Computed values

Crystal  Case  Method  Remark  Result
the aqueous cleavage of the Si-N bond of SiF2-NH in the ring SiF2NH(SiH2NH)3 (a cluster model of silicon nitride) by F⁻  3 further explicit waters, etchant at 1 mol/L, associative path  ωB97M-V/C-PCM//B3LYP-D4  this method missed its lab check  Gibbs energy of the third transition state relative to the separated reactants (Si-F forms, 25 °C) 55.8 kJ/mol; Gibbs energy of the fourth intermediate relative to the separated reactants (adduct, 25 °C) 1.7 kJ/mol; Gibbs energy of the fourth transition state relative to the separated reactants (Si-N breaks, 25 °C) 14.0 kJ/mol; Gibbs energy of the product complex relative to the separated reactants (25 °C) -36.9 kJ/mol
cleavage of the Ga–As bond by HF in water for the Ga(OH)2(H2O)-AsH2 cluster model of GaAs  2 extra explicit H2O, [etchant] = 1 M, incoming ligand coordinates to the metal first  r2SCAN-D4/SMD//B3LYP-D4  this method missed its lab check; in ωB97M-V/SMD it lies below a neighboring minimum, so is no barrier from that side; includes the metal's uptake of water; the metal may hold too few waters  Gibbs energy of the third transition state relative to the separated reactants (Ga-As breaks, 25 °C) -9.4 kJ/mol
cleavage of the In–As bond by HBr in water for the In(OH)2(H2O)-AsH2 cluster model of InAs  with 3 extra waters treated explicitly, 1 mol L⁻¹ preassembled etchant, metal first coordinates the incoming group  r2SCAN-D4/SMD//B3LYP-D4  this method missed its lab check; in ωB97M-V/SMD it lies below a neighboring minimum, so is no barrier from that side; includes the metal's uptake of water; the metal may hold too few waters  Gibbs energy of the third transition state relative to the separated reactants (In-As breaks, 25 °C) -22.2 kJ/mol
aqueous-phase H2O2 oxidation of the Si(SiH3)F2-SiH3 cluster model of Si at its Si-Si bond  1 extra explicit H2O, etchant concentration 1 mol/L, multi-step oxidative route  PBE0-D3(BJ)/SMD//B3LYP-D4  this method missed its lab check; a structure keeps a stray imaginary mode  Gibbs energy of the third transition state relative to the separated reactants (Si-O forms, Si-Si breaks, O-O breaks and H transfer, 25 °C) 71.8 kJ/mol
Al(OH)2(H2O)-NH2 + Br2 reaction in water (Al–N bond oxidation, cluster model of AlN)  microsolvated by 3 additional H2O, c(etchant) = 1 mol/L, oxidation in multiple steps  ωB97M-V/C-PCM//B3LYP-D4  this method missed its lab check; a structure keeps a stray imaginary mode; includes the metal's uptake of water; the metal may hold too few waters  Gibbs energy of the third transition state relative to the separated reactants (Al-N breaks, 25 °C) 23.0 kJ/mol
NH3-assisted hydrolysis of the Si–N bond in the silicon oxynitride cluster model Si(OSiH3)2(NH2)-NHSiH3 in aqueous solution  3 additional explicit H₂O, etchant at 1 mol L⁻¹, associative reaction path  r2SCAN-D4/SMD//B3LYP-D4  this method missed its lab check; in ωB97M-V/SMD it lies below a neighboring minimum, so is no barrier from that side  Gibbs energy of the third transition state relative to the separated reactants (H transfer, 25 °C) -5.3 kJ/mol
the aqueous cleavage of the Si-O bond of Si(OH)2F-OSi(OH)3 (a cluster model of SiO2) by water  1 further explicit water, in pure water, associative path  LC-ωPBE-D3(BJ)/SMD//B3LYP-D4  this method missed its lab check; in ωB97M-V/SMD it lies below a neighboring minimum, so is no barrier from that side  Gibbs energy of the third transition state relative to the separated reactants (Si-O breaks, 25 °C) 54.3 kJ/mol
aqueous cleavage of the Si-O bond of the silicon oxynitride cluster model Si(NH2)3-OSiH3 by HF with HCl  associative route in 1 M pre-associated etchant with 3 extra explicit solvent waters  r2SCAN-D4/SMD//B3LYP-D4  this method missed its lab check; in ωB97M-V/SMD it lies below a neighboring minimum, so is no barrier from that side  Gibbs energy of the third transition state relative to the separated reactants (H transfer, 25 °C) -91.3 kJ/mol; Gibbs energy of the fifth transition state relative to the separated reactants (Si-O breaks, 25 °C) -68.8 kJ/mol
aqueous-phase Si–O bond scission by H3PO4 + H3O⁺ in the SiO2 model cluster Si(OSiH3)2(OH)-OSiH3  associative route in 1 M pre-associated etchant with 3 extra explicit solvent waters  ωB97M-V/C-PCM//B3LYP-D4  this method missed its lab check; in ωB97M-V/SMD it lies below a neighboring minimum, so is no barrier from that side  Gibbs energy of the third transition state relative to the separated reactants (Si-O breaks, 25 °C) 70.5 kJ/mol
aqueous cleavage of the Si-Si bond of Si(OH)F-Si on an edge of a ten-atom silicon cage capped with H, as on a (100) face (a cluster model of silicon), by HF with H3O⁺  associative route in 1 M pre-associated etchant with 3 extra explicit solvent waters  PBE0-D3(BJ)/SMD//B3LYP-D4  this method missed its lab check; in ωB97M-V/SMD it lies below a neighboring minimum, so is no barrier from that side  Gibbs energy of the third transition state relative to the separated reactants (2 H transfers, 25 °C) 71.4 kJ/mol
the aqueous cleavage of the Si-H bond of Si(SiH3)F2-H (a cluster model of silicon) by OH⁻ with N(CH3)4⁺  3 further explicit waters, etchant at 1 mol/L, its parts already together, associative path  ωB97M-V/SMD//B3LYP-D4  this method missed its lab check; in ωB97M-V/SMD it lies below a neighboring minimum, so is no barrier from that side  Gibbs energy of the third transition state relative to the separated reactants (2 H transfers, 25 °C) -0.1 kJ/mol
the aqueous cleavage of the Si-N bond of SiF3-NHSiF3 (a cluster model of silicon nitride) by HF  3 further explicit waters, etchant at 1 mol/L, associative path  ωB97M-V/SMD//B3LYP-D4  this method missed its lab check; in ωB97M-V/SMD it lies below a neighboring minimum, so is no barrier from that side  Gibbs energy of the third transition state relative to the separated reactants (H transfer, 25 °C) 0.2 kJ/mol
Si-N cleavage reaction in silicon nitride wet etching by aqueous HF2⁻ (model cluster Si(NH2)2(OH)-NHSiH3)  no additional explicit H2O molecules, 1 mol/L etchant, associative route  ωB97M-V/SMD//B3LYP-D4  this method missed its lab check; in ωB97M-V/SMD it lies below a neighboring minimum, so is no barrier from that side; with so few waters the separated reactants lie too high, so the etchant seems too reactive  Gibbs energy of the third transition state relative to the separated reactants (Si-N breaks, 25 °C) 14.2 kJ/mol
hydrolytic cleavage of the germanium–selenium bond of the GeSe model compound GeH2(OH)-SeGeH3 by H3O⁺ in aqueous acid  3 additional explicit H₂O, etchant at 1 mol L⁻¹, associative reaction path  r2SCAN-D4/SMD//B3LYP-D4  this method missed its lab check; in ωB97M-V/SMD it lies below a neighboring minimum, so is no barrier from that side; probably too high, as the hydronium must stay beside the bond  Gibbs energy of the third transition state relative to the separated reactants (Ge-Se breaks and H transfer, 25 °C) 66.8 kJ/mol
Si–P bond cleavage of the SiF3–PH2 cluster (P-doped Si model) by OH⁻ in water  3 additional explicit H₂O, etchant at 1 mol L⁻¹, associative reaction path  ωB97M-V/C-PCM//B3LYP-D4  this method missed its lab check; in ωB97M-V/SMD it lies below a neighboring minimum, so is no barrier from that side  Gibbs energy of the third transition state relative to the separated reactants (H transfer, 25 °C) -47.3 kJ/mol
aqueous cleavage of the Si-O bond of SiF-O at a corner of the cube Si8O12, whose other corners bear H (a cluster model of SiO2) by HF2⁻  3 additional explicit H₂O, etchant at 1 mol L⁻¹, associative reaction path  ωB97M-V/SMD//B3LYP-D4  this method missed its lab check; in ωB97M-V/SMD it lies below a neighboring minimum, so is no barrier from that side  Gibbs energy of the third transition state relative to the separated reactants (H transfer, 25 °C) 23.9 kJ/mol
Si-N bond-breaking reaction in wet etching of silicon nitride by aqueous F⁻ (cluster model Si(OH)3-NHSiH3)  2 additional explicit H₂O, etchant at 1 mol L⁻¹, associative reaction path  PBE0-D3(BJ)/SMD//B3LYP-D4  this method missed its lab check; in ωB97M-V/SMD it lies below a neighboring minimum, so is no barrier from that side  Gibbs energy of the third transition state relative to the separated reactants (H transfer, 25 °C) 48.3 kJ/mol; Gibbs energy of the fourth transition state relative to the separated reactants (Si-N breaks, 25 °C) 39.5 kJ/mol
hydrolytic cleavage of the silicon–oxygen bond of the SiO2 model compound Si(OH)F2-OSi(OH)3 by H3O⁺ in aqueous acid  3 additional explicit H₂O, etchant at 1 mol L⁻¹, associative reaction path  r2SCAN-D4/SMD//B3LYP-D4  this method missed its lab check; in ωB97M-V/SMD it lies below a neighboring minimum, so is no barrier from that side; probably too high, as the hydronium must stay beside the bond  Gibbs energy of the third transition state relative to the separated reactants (H transfer, 25 °C) 62.4 kJ/mol
cleavage of the Si–H bond in SiH(SiH3)F-H (Si cluster model) by aqueous OH⁻  3 additional explicit H₂O, etchant at 1 mol L⁻¹, associative reaction path  ωB97M-V/C-PCM//B3LYP-D4  this method missed its lab check; in ωB97M-V/SMD it lies below a neighboring minimum, so is no barrier from that side  Gibbs energy of the third transition state relative to the separated reactants (H transfer, 25 °C) 10.3 kJ/mol